formula, space group, system, observed, method, remark, result
Y3Lu3Ta2O14, C2, -, -, DFT-PBEsol, -, harmonic average of the effective mass of holes over crystal directions 1.767 m0
Mg3La2LuN3O3, C2/m, -, -, DFT-HSE06, doubtful, harmonic average of the effective mass of holes over crystal directions 0.671 m0
Hf3SnS5Se3, P3m1, -, -, r2SCAN+D3(BJ), -, harmonic average of the effective mass of holes over crystal directions 0.586 m0
PdNb2O6 (palladium niobium oxide), C2/m, -, -, TASK, doubtful, harmonic average of the effective mass of holes over crystal directions 2.608 m0
ScOI, C2/m, -, -, rVV10, -, harmonic average of the effective mass of holes over crystal directions 0.713 m0; Hill-averaged shear modulus G_H 19.01 GPa; isotropic Young's modulus in the Voigt–Reuss–Hill (VRH) scheme 49.04 GPa; Poisson's ratio ν_H in the Hill approximation 0.290
auric chloride, P21/c, at 8 GPa, -, rev-vdW-DF2, -, harmonic average of the effective mass of holes over crystal directions 0.991 m0
Na5H4F, R-3m, "+1% biaxial strain in the (0001) plane, other dimensions held", -, DFT-r2SCAN, -, harmonic average of the effective mass of holes over crystal directions 2.400 m0; strain energy per atom 0.632 meV atom⁻¹; average of the two in-plane principal stresses (tension taken as positive) 0.748 GPa
SrCu6F8 (strontium copper fluoride), R-3, +2.25% biaxial strain in the (0001) plane, -, DFT-PBEsol, doubtful, harmonic average of the effective mass of holes over crystal directions 5.098 m0
Al5P2AsSb2, I-4m2, -, -, DFT-r2SCAN, doubtful, harmonic average of the effective mass of holes over crystal directions 0.296 m0
PbHg3Te4 (lead mercury telluride), I-42m, -, -, DFT (LDA), doubtful: the gap is so narrow that the bands may be inverted, harmonic average of the effective mass of holes over crystal directions 0.637 m0
Ca2LaInCu2Se6, Pm, -, -, DFT-PBEsol, doubtful, harmonic average of the effective mass of holes over crystal directions 0.995 m0
cadmium monosulfide, P3m1, -, "CdS (wurtzite, zincblende): hole mass = 0.8 m_e (300 K)", WC, -, harmonic average of the effective mass of holes over crystal directions 0.301 m0
FrKNaSb, P-3m1, -, -, LAK, doubtful, harmonic average of the effective mass of holes over crystal directions 0.884 m0
Sn5S4Se6, P3m1, -, -, rev-vdW-DF2, -, harmonic average of the effective mass of holes over crystal directions 0.628 m0
BeZnTe2 (beryllium zinc telluride), Pm, Pm order with 58% unlike pairs, -, TASK, -, harmonic average of the effective mass of holes over crystal directions 0.361 m0
Li2MgCl4, Cmmm, -, -, DFT-HSE06, doubtful, harmonic average of the effective mass of holes over crystal directions 1.605 m0
Sc2Ge2S7, C2/m, -, -, DFT-r2SCAN, -, harmonic average of the effective mass of holes over crystal directions 0.624 m0
C8H18As2O4, C2/m, at 4 GPa, -, rVV10, doubtful, harmonic average of the effective mass of holes over crystal directions 3.037 m0
SrSe4, C2/c, -, -, MS-PBEl, -, harmonic average of the effective mass of holes over crystal directions 0.607 m0
C6H16O14, P-1, at 1 GPa, -, rVV10, -, harmonic average of the effective mass of holes over crystal directions 1.887 m0
wurtzite AlAs, P63mc, -2% uniaxial strain along [0001], -, PBEsol+D3, -, harmonic average of the effective mass of holes over crystal directions 0.265 m0; strain energy per atom 4.020 meV atom⁻¹; applied uniaxial stress (σ > 0 for tension) -2.869 GPa
La2Zr2O7, Fd-3m, +1.2% biaxial strain in the (111) plane, -, DFT-r2SCAN, doubtful, harmonic average of the effective mass of holes over crystal directions 0.831 m0
Sr3Y2Cu2O5Se2, I4/mmm, -, -, DFT-PBEsol, -, harmonic average of the effective mass of holes over crystal directions 0.811 m0
magnesium dibromide, I-42d, -, -, DFT-PBEsol, doubtful, harmonic average of the effective mass of holes over crystal directions 3.497 m0
RbK2Tl3I6 (rubidium potassium thallium iodide), C2/m, -, -, DFT-r2SCAN, -, harmonic average of the effective mass of holes over crystal directions 1.179 m0
CsKSe (cesium potassium selenide), P4/nmm, on the lattice of CsTlSe, -, SCAN, -, harmonic average of the effective mass of holes over crystal directions 1.611 m0; median optical transition energy E_med 5.836 eV
lutetium scandium oxide, R3c, -, -, DFT-PBEsol, doubtful, harmonic average of the effective mass of holes over crystal directions 1.478 m0
Cs2Hg2Br2I3Cl, Pm, "+1.6% uniaxial strain along [001], other dimensions held", -, DFT (LDA), doubtful: the cell may not be fully relaxed, harmonic average of the effective mass of holes over crystal directions 1.697 m0
GaAlP2 (gallium aluminum phosphide), P3m1, -1% biaxial strain in the (0001) plane, -, DFT (LDA), -, harmonic average of the effective mass of holes over crystal directions 0.320 m0; strain energy per atom 2.679 meV atom⁻¹; average of the two in-plane principal stresses (tension taken as positive) -2.097 GPa
Pb5Ge3O8, I4mm, -, -, TASK, -, harmonic average of the effective mass of holes over crystal directions 2.114 m0
Cs2Sb2TeSe3, P1, -, -, WC, doubtful, harmonic average of the effective mass of holes over crystal directions 2.355 m0
Mg2CdZnO4 (magnesium cadmium zinc oxide), P3m1, +2.4% biaxial strain in the (0001) plane, -, optPBE-vdW, -, harmonic average of the effective mass of holes over crystal directions 1.030 m0; strain energy per atom 6.847 meV atom⁻¹; average of the two in-plane principal stresses (tension taken as positive) 3.342 GPa